calcium–tin neutral-atom pair in isolation, lowest electronic state found, relative to the separate atoms; scalar-relativistic PBE0 (remark: not checked against measurements); interaction energy (0.6 Å apart): 1013.1 eV; interaction energy (0.7 Å apart): 592.0 eV; interaction energy (0.8 Å apart): 365.3 eV; interaction energy (0.9 Å apart): 237.8 eV; interaction energy (1 Å apart): 160.5 eV; interaction energy (1.1 Å apart): 110.4 eV
an isolated pair of neutral F and Ne atoms, lowest electronic state found, relative to the separate atoms; scalar-relativistic MP2 (remark: not checked against measurements); interaction energy (0.7 Å apart): 74.09 eV; interaction energy (0.8 Å apart): 45.27 eV; interaction energy (0.9 Å apart): 30.07 eV; interaction energy (1 Å apart): 21.95 eV; interaction energy (1.1 Å apart): 15.46 eV; interaction energy (1.2 Å apart): 9.731 eV
vanadium–zirconium neutral-atom pair in isolation, lowest electronic state found, relative to the separate atoms; scalar-relativistic LDA (remark: not checked against measurements); interaction energy (0.6 Å apart): 874.7 eV; interaction energy (0.7 Å apart): 514.7 eV; interaction energy (0.8 Å apart): 297.4 eV; interaction energy (0.9 Å apart): 173.4 eV; interaction energy (1 Å apart): 103.7 eV; interaction energy (1.1 Å apart): 60.86 eV
silver–lutetium neutral-atom pair in isolation, lowest electronic state found, relative to the separate atoms; scalar-relativistic PBE0 (remark: not checked against measurements); interaction energy (0.4 Å apart): 7520.3 eV; interaction energy (0.45 Å apart): 5211.5 eV; interaction energy (0.5 Å apart): 3657.1 eV; interaction energy (0.6 Å apart): 1946.2 eV; interaction energy (0.7 Å apart): 1105.5 eV; interaction energy (0.8 Å apart): 642.5 eV
an isolated pair of neutral He and Re atoms, lowest electronic state found, relative to the separate atoms; scalar-relativistic ωB97M-V (remark: not checked against measurements; lacks spin-orbit coupling, which matters here); interaction energy (2 Å apart): 0.960 eV; interaction energy (2.2 Å apart): 0.606 eV; interaction energy (2.4 Å apart): 0.373 eV; interaction energy (2.6 Å apart): 0.222 eV; interaction energy (2.8 Å apart): 0.128 eV; interaction energy (3 Å apart): 0.070 eV
sodium–hafnium neutral-atom pair in isolation, lowest electronic state found, relative to the separate atoms; scalar-relativistic ωB97M-V (remark: not checked against measurements; lacks spin-orbit coupling, which matters here); interaction energy (0.9 Å apart): 139.3 eV; interaction energy (1 Å apart): 92.32 eV; interaction energy (1.1 Å apart): 62.19 eV; interaction energy (1.2 Å apart): 42.18 eV; interaction energy (1.3 Å apart): 28.64 eV; interaction energy (1.4 Å apart): 19.63 eV
aluminum–thallium neutral-atom pair in isolation, lowest electronic state found, relative to the separate atoms; scalar-relativistic ωB97M-V (remark: not checked against measurements); interaction energy (0.6 Å apart): 870.3 eV; interaction energy (0.7 Å apart): 523.0 eV; interaction energy (0.8 Å apart): 330.0 eV; interaction energy (0.9 Å apart): 210.2 eV
an isolated pair of neutral Ti and Re atoms, lowest electronic state found, relative to the separate atoms; scalar-relativistic MP2 (remark: not checked against measurements); interaction energy (0.4 Å apart): 4216.0 eV; interaction energy (0.45 Å apart): 2942.1 eV; interaction energy (0.5 Å apart): 2106.8 eV; interaction energy (0.6 Å apart): 1149.4 eV; interaction energy (0.7 Å apart): 647.8 eV; interaction energy (0.8 Å apart): 366.7 eV
tellurium–tantalum neutral-atom pair in isolation, lowest electronic state found, relative to the separate atoms; scalar-relativistic MP2 (remark: not checked against measurements; lacks spin-orbit coupling, which matters here); interaction energy (1.1 Å apart): 190.6 eV; interaction energy (1.2 Å apart): 125.4 eV; interaction energy (1.3 Å apart): 82.56 eV; interaction energy (1.4 Å apart): 54.85 eV; interaction energy (1.5 Å apart): 35.38 eV; interaction energy (1.6 Å apart): 22.17 eV
potassium–titanium neutral-atom pair in isolation, lowest electronic state found, relative to the separate atoms; scalar-relativistic r2SCAN (remark: not checked against measurements; r2SCAN's free Ti atom has a configuration that isn't the lowest in CCSD(T)); interaction energy (1.4 Å apart): 18.21 eV; interaction energy (1.5 Å apart): 12.36 eV; interaction energy (1.6 Å apart): 8.339 eV; interaction energy (1.8 Å apart): 3.786 eV; interaction energy (2 Å apart): 1.745 eV; interaction energy (2.2 Å apart): 0.771 eV
an isolated pair of neutral Ti and Sn atoms, lowest electronic state found, relative to the separate atoms; scalar-relativistic CCSD(T) (remark: not checked against measurements; less sure, as one determinant describes the pair poorly); interaction energy (2.2 Å apart): 0.099 eV
potassium–hafnium neutral-atom pair in isolation, lowest electronic state found, relative to the separate atoms; scalar-relativistic r2SCAN (remark: not checked against measurements; lacks spin-orbit coupling, which matters here); interaction energy (2.8 Å apart): -0.127 eV; interaction energy (3 Å apart): -0.265 eV
antimony–thallium neutral-atom pair in isolation, lowest electronic state found, relative to the separate atoms; scalar-relativistic r2SCAN (remark: not checked against measurements; lacks spin-orbit coupling, which matters here); interaction energy (2 Å apart): 3.717 eV; interaction energy (2.2 Å apart): 0.769 eV; interaction energy (2.4 Å apart): -0.732 eV; interaction energy (2.6 Å apart): -1.299 eV
an isolated pair of neutral N and Cr atoms, lowest electronic state found, relative to the separate atoms; scalar-relativistic LDA (remark: not checked against measurements); interaction energy (1.4 Å apart): -5.256 eV
palladium–tantalum neutral-atom pair in isolation, lowest electronic state found, relative to the separate atoms; scalar-relativistic Hartree-Fock (remark: not checked against measurements; lacks spin-orbit coupling, which matters here); interaction energy (1.8 Å apart): 4.568 eV; interaction energy (2 Å apart): 1.550 eV; interaction energy (2.2 Å apart): 0.094 eV
vanadium–cobalt neutral-atom pair in isolation, lowest electronic state found, relative to the separate atoms; scalar-relativistic MP2 (remark: not checked against measurements); interaction energy (0.7 Å apart): 286.9 eV; interaction energy (0.8 Å apart): 160.5 eV; interaction energy (0.9 Å apart): 91.18 eV; interaction energy (1 Å apart): 49.94 eV; interaction energy (1.2 Å apart): 9.339 eV
zinc–iodine neutral-atom pair in isolation, lowest electronic state found, relative to the separate atoms; scalar-relativistic CCSD(T) (remark: not checked against measurements); interaction energy (0.7 Å apart): 755.4 eV; interaction energy (0.8 Å apart): 459.2 eV; interaction energy (0.9 Å apart): 278.8 eV; interaction energy (1 Å apart): 171.0 eV; interaction energy (1.1 Å apart): 107.1 eV; interaction energy (1.2 Å apart): 68.55 eV
cobalt–germanium neutral-atom pair in isolation, lowest electronic state found, relative to the separate atoms; scalar-relativistic MP2 (remark: not checked against measurements; far from CCSD(T), as second order isn't enough); interaction energy (1.2 Å apart): 30.81 eV; interaction energy (1.3 Å apart): 16.78 eV; interaction energy (1.4 Å apart): 8.045 eV; interaction energy (1.5 Å apart): 2.524 eV; interaction energy (1.6 Å apart): -0.013 eV
iridium–gold neutral-atom pair in isolation, lowest electronic state found, relative to the separate atoms; scalar-relativistic Hartree-Fock (remark: not checked against measurements); interaction energy (0.45 Å apart): 7974.1 eV; interaction energy (0.5 Å apart): 5536.4 eV; interaction energy (0.6 Å apart): 2847.9 eV; interaction energy (0.7 Å apart): 1582.9 eV; interaction energy (0.8 Å apart): 917.2 eV; interaction energy (0.9 Å apart): 547.3 eV
hydrogen–chromium neutral-atom pair in isolation, lowest electronic state found, relative to the separate atoms; scalar-relativistic Hartree-Fock (remark: not checked against measurements); interaction energy (0.6 Å apart): 38.44 eV; interaction energy (0.7 Å apart): 23.50 eV; interaction energy (0.8 Å apart): 14.93 eV; interaction energy (0.9 Å apart): 9.292 eV; interaction energy (1 Å apart): 5.534 eV; interaction energy (1.1 Å apart): 3.004 eV
gallium–rhenium neutral-atom pair in isolation, lowest electronic state found, relative to the separate atoms; scalar-relativistic PBE0 (remark: not checked against measurements; lacks spin-orbit coupling, which matters here); interaction energy (1 Å apart): 171.7 eV; interaction energy (1.1 Å apart): 108.4 eV; interaction energy (1.2 Å apart): 69.56 eV; interaction energy (1.3 Å apart): 44.88 eV; interaction energy (1.4 Å apart): 29.06 eV; interaction energy (1.5 Å apart): 18.13 eV
an isolated pair of neutral N and Ir atoms, lowest electronic state found, relative to the separate atoms; scalar-relativistic CCSD(T) (remark: not checked against measurements); interaction energy (0.6 Å apart): 445.0 eV; interaction energy (0.7 Å apart): 244.6 eV
helium–oxygen neutral-atom pair in isolation, lowest electronic state found, relative to the separate atoms; scalar-relativistic CCSD(T) (remark: not checked against measurements); interaction energy (1.2 Å apart): 2.562 eV; interaction energy (1.3 Å apart): 2.419 eV; interaction energy (1.4 Å apart): 1.650 eV; interaction energy (1.5 Å apart): 1.114 eV; interaction energy (1.6 Å apart): 0.746 eV; interaction energy (1.8 Å apart): 0.323 eV
copper–germanium neutral-atom pair in isolation, lowest electronic state found, relative to the separate atoms; scalar-relativistic PBE0 (remark: not checked against measurements); interaction energy (1.2 Å apart): 35.23 eV; interaction energy (1.3 Å apart): 21.36 eV; interaction energy (1.4 Å apart): 12.76 eV; interaction energy (1.5 Å apart): 7.319 eV; interaction energy (1.6 Å apart): 3.672 eV; interaction energy (1.8 Å apart): -0.154 eV
rubidium–niobium neutral-atom pair in isolation, lowest electronic state found, relative to the separate atoms; scalar-relativistic LDA (remark: not checked against measurements); interaction energy (1.3 Å apart): 57.08 eV; interaction energy (1.4 Å apart): 37.78 eV; interaction energy (1.5 Å apart): 24.92 eV; interaction energy (1.6 Å apart): 16.27 eV; interaction energy (1.8 Å apart): 6.533 eV; interaction energy (2 Å apart): 2.285 eV
beryllium–yttrium neutral-atom pair in isolation, lowest electronic state found, relative to the separate atoms; scalar-relativistic CCSD(T) (remark: not checked against measurements); interaction energy (2.2 Å apart): 0.420 eV; interaction energy (2.4 Å apart): 0.119 eV
an isolated pair of neutral Si and Cs atoms, lowest electronic state found, relative to the separate atoms; scalar-relativistic r2SCAN (remark: not checked against measurements); interaction energy (1.2 Å apart): 75.23 eV; interaction energy (1.3 Å apart): 52.72 eV; interaction energy (1.4 Å apart): 36.56 eV; interaction energy (1.5 Å apart): 25.11 eV; interaction energy (1.6 Å apart): 17.10 eV; interaction energy (1.8 Å apart): 7.730 eV
carbon–arsenic neutral-atom pair in isolation, lowest electronic state found, relative to the separate atoms; scalar-relativistic PBE0 (remark: not checked against measurements); interaction energy (0.9 Å apart): 52.58 eV; interaction energy (1 Å apart): 30.51 eV; interaction energy (1.1 Å apart): 16.05 eV; interaction energy (1.2 Å apart): 6.865 eV; interaction energy (1.3 Å apart): 1.265 eV; interaction energy (1.4 Å apart): -1.946 eV
oxygen–calcium neutral-atom pair in isolation, lowest electronic state found, relative to the separate atoms; scalar-relativistic PBE0 (remark: not checked against measurements); interaction energy (0.1 Å apart): 11712.2 eV; interaction energy (0.125 Å apart): 8215.4 eV; interaction energy (0.15 Å apart): 6049.3 eV; interaction energy (0.2 Å apart): 3551.3 eV; interaction energy (0.25 Å apart): 2226.6 eV; interaction energy (0.3 Å apart): 1475.9 eV
magnesium–yttrium neutral-atom pair in isolation, lowest electronic state found, relative to the separate atoms; scalar-relativistic r2SCAN (remark: not checked against measurements); interaction energy (1.1 Å apart): 68.71 eV; interaction energy (1.2 Å apart): 47.82 eV; interaction energy (1.3 Å apart): 33.19 eV; interaction energy (1.4 Å apart): 23.21 eV; interaction energy (1.5 Å apart): 16.46 eV; interaction energy (1.6 Å apart): 11.90 eV
an isolated pair of neutral Ru and Ir atoms, lowest electronic state found, relative to the separate atoms; scalar-relativistic PBE0 (remark: not checked against measurements; lacks spin-orbit coupling, which matters here); interaction energy (1.1 Å apart): 143.5 eV; interaction energy (1.2 Å apart): 85.14 eV; interaction energy (1.3 Å apart): 49.50 eV; interaction energy (1.4 Å apart): 27.80 eV; interaction energy (1.5 Å apart): 14.73 eV; interaction energy (1.6 Å apart): 6.994 eV
cesium–lutetium neutral-atom pair in isolation, lowest electronic state found, relative to the separate atoms; scalar-relativistic ωB97M-V (remark: not checked against measurements); interaction energy (1.5 Å apart): 46.32 eV; interaction energy (1.6 Å apart): 33.01 eV; interaction energy (1.8 Å apart): 17.11 eV; interaction energy (2 Å apart): 8.883 eV; interaction energy (2.2 Å apart): 4.583 eV; interaction energy (2.4 Å apart): 2.319 eV